Computed values

| Crystal | Space group | Case | Method | Remark | Result |
|---|---|---|---|---|---|
| reaction Ru(CH2CHCH2)2(cod)* + O* → Ru(cyclo[CCH2CH2CHCHCH2CH2CH])(CH2CHCH2)2* + OH* on Ru(0001) precovered with 7.5 O per nm² | - | 1.59 nm² cell, cod: 1,5-cyclooctadiene | optB88-vdW//rev-vdW-DF2 | the same calculation in rev-vdW-DF2 missed its lab check on clean surfaces' barriers; the barrier may be too high, as the path starts above the reactants' lowest state | activation barrier from the separately adsorbed reactants 2.04 eV |
| w-AlN | - | (Hf_Al + Ti_Al) complex, charge 0, spin 1, about C1 symmetry, nucleus: Al with 4 N at 1.85 to 1.90 Å, 3.15 Å from the atom with the most spin | r2SCAN on HSE06 geometries | the isotropic part lacks core polarization | isotropic ²⁷Al hyperfine coupling a 22.3 MHz; axial ²⁷Al hyperfine coupling b (A∥ = a + 2b) 1.23 MHz |
| rearranged form of amorphous HfO2 with F, then modified (added HF: 5.0 per nm²) | - | recoil ejection of H from the surface, single recoil event of 6.498 eV, H knocked outward at 0° to the surface normal, starting 2.36 Å below the highest atom, 1 H-F bond to the substrate, 1.19 nm² supercell at 0 K | r2SCAN molecular dynamics | a learned potential made the glass | gain in potential energy (at 1.56 fs) 0.85 eV; gain in potential energy (at 3.36 fs) 3.12 eV; gain in potential energy (at 5.95 fs) 5.26 eV; gain in potential energy (at 10.57 fs) 6.03 eV; gain in potential energy (at 17.32 fs) 6.07 eV; gain in potential energy (at 26.3 fs) 5.82 eV |
| α-cristobalite SiO2(101) with 4.9 single silanols per nm² | - | band of the bend of OH bonded to Si (the higher in wavenumber of 2 such; one mode per cell) at the reacting site after the step O-H* + Hf(OMe)4 → O-Hf(OMe)3* + MeOH, 1.6 nm² cell | r2SCAN+rVV10 | such values missed their lab check in r2SCAN+rVV10; the product may have lower forms | harmonic wavenumber 1077 cm-1; harmonic wavenumber with D in place of H 801 cm-1 |
| In-Ga-Zn oxide (amorphous, 3:2:1 metal atomic ratio) | - | O atom (bonded to 2 In and 1 Ga; 2.90 Å from the defect) at an O vacancy (charge 0; the missing O was bonded to 1 In, 1 Ga and 2 Zn; nearest metals Ga at 1.7 Å, Zn at 2.0 Å, In at 2.4 Å, Zn at 2.5 Å and Ga at 3.2 Å) | HSE06 on r2SCAN geometries | such values missed their lab check; a learned potential made the glass | quadrupole coupling C_Q of ¹⁷O 5.36 MHz |
| gas-phase oxidative addition Pt(acac)2 + N2H4 → Pt(acac)2(NH2)2 | - | acac: acetylacetonate | ωB97X-D3(BJ) | - | reaction entropy at 298 K and 1 bar -158.9 J/(mol K); zero-point contribution to the reaction enthalpy -1.2 kJ/mol |
| bare β-Si3N4(0001) | - | C atom (bonded to 2 O, and to N of the surface) of intact adsorbed CO2, coverage 0.67 per nm² | r2SCAN ΔSCF on r2SCAN+rVV10 geometries | not checked against measurements; the surface is metastable, as it has a lower form; less sure, as electrons probably drifted into a level that the hole pulls down | core-level C 1s binding-energy shift (relative to C bonded to 2 O in gaseous CO2) -2.10 eV; final-state (screening) part of the C 1s shift (relative to C bonded to 2 O in gaseous CO2) -3.70 eV |
| monoclinic Ga2O3 | - | Ca_Ga, 0 charge state, spin-1/2, at the Ga site with 6 O neighbors at an average distance of 2.00 Å, near-C1 symmetry | hybrid DFT (HSE06) | - | net spin on all the Ca atoms 0.00 electrons; net spin on all the Ga atoms -0.01 electrons; net spin on all the O atoms 1.02 electrons |
| non-crystalline InGaZnO4 | - | O atom (bonded to 1 In, 1 Ga and 1 Zn; 3.07 Å from the defect) at an O vacancy with one H 2.2 Å away (charge -1; as H on metal; the missing O was bonded to 1 Ga and 2 Zn; the metals nearest to the vacant site are Zn at 1.6 Å, Ga at 1.7 Å, Zn at 1.7 Å, Zn at 2.7 Å and Zn at 3.3 Å) | LAK on r2SCAN geometries | such values missed their lab check; a learned potential made the glass; it may ionize in a larger cell; metals trap two of the electrons, and in HSE06 such forms are almost never as stable as charge +1 | quadrupole coupling C_Q of ¹⁷O 4.83 MHz |
| orthorhombic IrSi | Pnma, #62 | vacancy-assisted Ru migration, Ir sublattice, paired with V_Ir, lattice parameters b < a < c | DFT (r2SCAN) | not checked against measurements; an upper bound; activation energies built on it missed their lab check | migration barrier (within the (100) plane) 2.90 eV; upper bound on the migration barrier (in all three dimensions) 3.10 eV; top of the highest hop in which the guest moves (above the lowest guest-vacancy pair) 2.64 eV |
| amorphous In-Ga oxide (In:Ga = 1:1) | - | O atom (bonded to 1 In and 2 Ga; 3.35 Å from the defect) at interstitial H (charge +1; as a hydroxyl; nearest metals Ga at 2.3 Å, Ga at 2.4 Å, Ga at 2.7 Å, Ga at 2.8 Å and In at 2.9 Å) | LAK on r2SCAN geometries | such values missed their lab check; a learned potential made the glass | quadrupole coupling C_Q of ¹⁷O 5.16 MHz |
| a 5-atom Zn cluster on Si(111), with one CH3 on each top Si atom | - | lowest form found, unreacted with the surface | rev-vdW-DF2 | the same calculation in r2SCAN+rVV10 missed its lab check | binding energy per atom against isolated adatoms (positive if bound) 0.15 eV; energy to detach one atom as an isolated adatom 0.15 eV; energy per atom relative to the bulk metal 0.86 eV; binding energy per atom against free atoms (positive if bound) 0.24 eV; energy to split into adsorbed clusters of 3 and 2 atoms 0.49 eV |
| paraguanajuatite (Bi2Se3) | - | Sc_Bi, using elemental reference phases for the atomic chemical potentials | hybrid DFT (HSE06) | a hybrid suits this metal reservoir poorly; not checked against measurements | formation energy with Fermi level in mid gap -3.81 eV; most stable charge with Fermi level in mid gap 0.00 e; formation energy with Fermi level at valence band top (charge 0) -3.81 eV |
| decomposition of SiH3N(CH3)2* to SiH2N(CH3)2* + H* over silicon-terminated TaSi2(10-12) with preadsorbed fluorine (15.7 atoms/nm²) | - | supercell area of 1.53 nm² | RPBE//rev-vdW-DF2 | the layer has a lower arrangement that the search missed; the barrier may be too high, as the path starts above the reactants' lowest state; the surface itself rearranges; counts from the reactant's rearranged layer; the top may be too high, as its layer is in a higher form than the reactant's; the search may have missed a lower arrangement of the layer; may include a further rebuilding of the surface; it binds differently on the clean surface | energy of the transition state less that on the clean surface, both relative to the gas 1.80 eV |
| amorphous Ga-Zn oxide (Ga:Zn = 2:1) | - | Ga atom (with a share of the trapped electrons; neighbours O at 1.85, 1.85 and 2.19 Å; nearest metal Zn at 2.39 Å; 2.82 Å from the defect) at interstitial H (charge -1; as a hydroxyl; nearest metals Ga at 2.5 Å, Zn at 2.5 Å, Ga at 2.5 Å, Ga at 2.7 Å and Ga at 2.8 Å) | LAK on r2SCAN geometries | such values missed their lab check; a learned potential made the glass; metals trap two of the electrons | quadrupole coupling C_Q of ⁷¹Ga 44.3 MHz; field-gradient asymmetry η 0.58 |
| H-terminated Ge(100)-(2×1), one H per dimer atom | - | etch step (*Ge)2(*GeH)GeF + F(g) → (*Ge)(*GeH)GeF2 + *Ge• (F• breaking the Ge-Ge back bond), 1.28 nm² supercell | HSE06-D3(BJ)//r2SCAN+rVV10 | not checked against measurements; its electronic state is in doubt | reaction energy (from the separated reactants to the product, at the best site found) -2.89 eV |
| α-Al2O3 | R-3c | Ga on Al's site next to Zn on Al's site, charge +1, spin 1, about C1 symmetry, nucleus: Ga with 6 O at 1.88 to 2.08 Å, part of the defect, 4.92 Å from the atom with the most spin | r2SCAN on HSE06 geometries | HSE06, which gave the structure, may spread the hole too far; the isotropic part lacks core polarization; in a test radical the isotropic part was over 25% off the all-electron value | isotropic ⁶⁹Ga hyperfine coupling a -13.5 MHz; axial ⁶⁹Ga hyperfine coupling b (A∥ = a + 2b) 0.45 MHz |
| AlN with dual cation substitution by Zn (16.7%) and Si (16.7%) in the layered-hexagonal (h-BN-type) phase, layers held planar | - | lattice-matched in plane to wurtzite (0001), biaxially strained by +2%, one SQS supercell (Al32Zn8Si8N48) | r2SCAN+rVV10 | - | mean Bader charge of Al 2.52 e; mean Bader charge of Zn 1.15 e; mean Bader charge of Si 3.16 e; mean Bader charge of N -2.40 e |
| GeO2 on Ge(001) | - | O atom (bonded to 2 Ge at 1.74 to 1.78 Å with an angle of 140°; 3.7 Å from the defect's centre; 1.8 Å into the amorphous GeO2 from the interface) at a Ge dangling bond (backed by three Ge) (charge 0; spin moment 1 μB; 0.8 Å into the Ge from the interface) in a stack | r2SCAN ΔSCF on HSE06 geometries | atoms' shifts narrowly missed their lab check; one small model of the interface; the mean of any spin-split line | core-level O 1s binding-energy shift (relative to the same atom without the defect) -0.03 eV |
| wurtzite ZnO | - | (In_Zn + H_i) complex, net spin moment: 1 μB for charge +1, 0 μB for charge 0, metastable defect configuration for charge +1 | hybrid DFT (HSE06) | one charge is never the lowest (negative U); the pair isn't bound at some charges | mass-weighted displacement ΔQ between the charge states (+1/0) 2.59 amu^½ Å; largest displacement of an atom between the charge states (+1/0) 0.27 Å |
| O solute diffusion along the fcc-Ir Σ7 (321)/[-111] symmetric tilt GB | - | - | RPBE | the same calculation in r2SCAN missed its lab check | segregation energy from its most stable site in bulk Ir (negative if bound) -1.14 eV |
| cubic NiSi2 | Fm-3m, #225 | vacancy-assisted Sc migration, starting from Sc_Ni + V_Ni, lowest-energy pair with Sc moved to the Si site | RPBE on r2SCAN geometries | the same calculation in r2SCAN missed its lab check; an upper bound | activation energy of diffusion at a fixed vacancy concentration 1.37 eV |
| NH2O⁻-induced Ge–Ge cleavage of Ge(GeH3)2(OH)-GeH3 in water (cluster model for Ge) | - | 3 additional explicit waters, etchant concentration 1 mol/L, associative mechanism, alternative to the lowest-energy path located | ωB97M-V/C-PCM//B3LYP-D4 | this method missed its lab check; ωB97M-V's barriers for Ge and SiGe are far above those from measured etch rates | Gibbs energy barrier at 25 °C (largest rise from the reactants or any minimum reached first) 76.4 kJ/mol |
| product complex of the vapor-phase ligand redistribution AlHCl2 + SiH4 → AlH2Cl + SiH3Cl | - | total electron spin 0 | r2SCAN-D4//ωB97X-D3(BJ) | not checked against measurements | enthalpy at 298 K relative to the separated reactants 37.4 kJ/mol |